{"compound": "FeSi2", "space_group": "Fm-3m", "system": "double counting: fixed, kelvin: 600", "method": "r2SCAN+DMFT at 600 K with a fixed double counting", "relative DMFT spectral weight of the magnetic ions at the poorer gap edge (taken as 0 for no gap or a gap set by a wide band) [%]": 0.00}
{"compound": "As2Se3", "space_group": "C2/m", "method": "an optimally tuned hybrid (PBE-based, with a spin-orbit correction)", "theoretical direct–fundamental bandgap difference (optimally tuned hybrid functional) [eV]": 0.02}